At the r2SCAN level, Al on Si's site next to B on Si's site in alpha-quartz SiO2 (P3221) (in its lowest form at each charge) (remark: not checked against measurements) shows a relaxation volume ΔV_rel of the -1 charge state, Fermi energy at the valence band edge of -2.3 Å3 and a trace of the relaxation volume tensor for q = -1, EF at the CBM of -17.2 Å3.
At the r2SCAN level, a Hf-for-Al substitution paired with a S-for-N substitution in wurtzite aluminium nitride (No. 186) (most stable configuration of each charge state) (remark: the pair may not be bound; not checked against measurements) shows a relaxation volume ΔV_rel of the +2 charge state, Fermi energy at the valence band edge of 20.8 Å3, a trace of the relaxation volume tensor for q = +2, EF at the CBM of 34.3 Å3, a strain derivative of the defect formation energy, dE_f/dε, for biaxial tension in the (001) plane, q = +2, EF at the VBM of -338 meV/% and a linear coefficient of E_f(ε) for uniaxial stress in the [100] direction, ε > 0 in tension, charge state +2, εF at the VBM of -120 meV/%.
According to r2SCAN, interstitial S in Ni2Al3 (P-3m1) (most stable site, S takes a site of Ni and pushes that atom out, S next to 7 Al, host Ni displaced off the lattice sites) (remark: rough, from a coarse k-mesh) has a relaxation volume of 11.6 Å3.
According to HSE06, a Cl-for-C substitution paired with the N interstitial in 4H-carborundum (No. 186) (most stable configuration of each charge state) (remark: not checked against measurements) has a relaxation volume ΔV_rel of the -1 charge state, Fermi energy at the valence band edge of 17.2 Å3, a trace of the relaxation volume tensor for q = -1, EF at the CBM of 16.8 Å3, a strain derivative of the defect formation energy, dE_f/dε, for biaxial tension in the (001) plane, q = -1, EF at the VBM of -543 meV/%, a minimum ∂E_form/∂ε over orientations, uniaxial tension along [100] with lateral relaxation, charge state -1, Fermi level at Ev of -321 meV/% and a maximum strain derivative of the defect formation energy over orientations, uniaxial tension along [100], charge state -1, Fermi level at the VBM of -2 meV/%.
At the r2SCAN level, a F-for-O substitution paired with a Sr-for-Hf substitution in ordered Hf₀.₅Zr₀.₅O₂ (No. 7) (ordered alloy, ground-state structure in each charge state) (remark: not checked against measurements) shows a relaxation volume ΔV_rel of the -1 charge state, Fermi energy at the valence band edge of 13.5 Å3, a trace of the relaxation volume tensor for q = -1, EF at the CBM of 11.4 Å3, a strain derivative of the defect formation energy, dE_f/dε, for biaxial tension in the (001) plane, q = -1, EF at the VBM of -222 meV/% and a linear coefficient of E_f(ε) for uniaxial stress in the [100] direction, ε > 0 in tension, charge state -1, εF at the VBM of -53 meV/%.
At the HSE06 level, Al on Y's site next to Ge on Y's site in cubic Y2O3 (Ia-3) (in its lowest form at each charge) (remark: not checked against measurements) shows a relaxation volume ΔV_rel of the -1 charge state, Fermi energy at the valence band edge of -7.0 Å3, a trace of the relaxation volume tensor for q = -1, EF at the CBM of -11.6 Å3, a lowest (most negative or least positive) strain derivative of the formation energy among defect orientations, (001) biaxial tension, charge state -1, Fermi level at the valence band maximum of 41 meV/%, a maximum dE_f/dε over defect orientations for biaxial tensile strain in the (001) plane, q = -1, EF at the VBM of 91 meV/%, a minimum ∂E_form/∂ε over orientations, uniaxial tension along [110] with lateral relaxation, charge state -1, Fermi level at Ev of -4 meV/% and a maximum strain derivative of the defect formation energy over orientations, uniaxial tension along [110], charge state -1, Fermi level at the VBM of 58 meV/%.
At the HSE06 level, S on Si's site next to interstitial O in diamond cubic Si (Fd-3m) (in its lowest form at each charge) shows a relaxation volume in charge state 0 of 4.0 Å3, a lowest (most negative or least positive) strain derivative of the formation energy among defect orientations, (001) biaxial tension, q = 0 of -114 meV/%, a largest (most positive or least negative) strain derivative of the formation energy among defect orientations, (001) biaxial tension, q = 0 of 136 meV/%, a lowest slope of formation energy vs. tensile strain among defect orientations, uniaxial stress along [110], charge 0 of -84 meV/% and a dE_f/dε for uniaxial stress ∥ [110] (ε > 0 in tension, q = 0, max. over orientations) of 109 meV/%.
At the HSE06 level, a S-for-As substitution paired with the H interstitial in CuAu-I ordered In₀.₅Ga₀.₅As (ordered alloy, ground-state structure in each charge state) (remark: the pair may not be bound; not checked against measurements) shows a relaxation volume ΔV_rel of the +2 charge state, Fermi energy at the valence band edge of 15.2 Å3, a trace of the relaxation volume tensor for q = +2, EF at the CBM of 48.3 Å3, a strain derivative of the defect formation energy, dE_f/dε, for biaxial tension in the (001) plane, q = +2, EF at the VBM of -149 meV/%, a min. dE_f/dε over orientations (uniaxial stress ∥ [100], tetragonal cell, tensile ε > 0, q = +2, EF = E_VBM) of -98 meV/% and an upper limit over orientations of the formation energy vs. tensile strain slope, [100] uniaxial stress in the tetragonal setting, charge +2, Fermi energy at the valence band edge of -47 meV/%.